According to SevenNet-0 (machine-learned potential), Lu6WS12 (R-3) has a B_0 of 66 GPa. At the rigid-ion Morse (force field) level, barium strontium calcium oxide (BaSrCa₂O₄) (Cmmm) shows a B_0 of 82 GPa. At the PET-MAD-S 1.6 (machine-learned potential) level, Ag₃Tl₃Te₄Se₂ (C2/m) shows a B_0 of 46 GPa. According to HSE, intermetallic Sc₂PdAu₃ (P4mm) has a B_0 of 127 GPa. At the GGA-PBEsol level, Si₃GeSn₂ (P3m1) shows a B_0 of 66 GPa. According to PET-MAD-S 1.6 (machine-learned potential), InGeSb (P6₃mc) has a B_0 of 31 GPa. According to rVV10, Pb₂SBr₂ (R3̄m) has a B_0 of 26 GPa. According to SevenNet-0+D3(BJ) (machine-learned potential), thallium bismuth chloride (TlBiCl₆) (P312) has a B_0 of 12 GPa. According to GGA-PBEsol, Ga₃AlAs₂Sb₂ (P3m1) has a B_0 of 59 GPa. According to GGA-PBEsol, silver cadmium scandium selenide (AgCdScSe₃) (Cm) has a B_0 of 54 GPa. At the GGA-PBEsol level, tungsten molybdenum nitride (WMo₃N₄) (Cmm2) shows a B_0 of 384 GPa. According to PET-OMAD-S (machine-learned potential), intermetallic MgY₂In (Fm3̄m) has a B_0 of 50 GPa.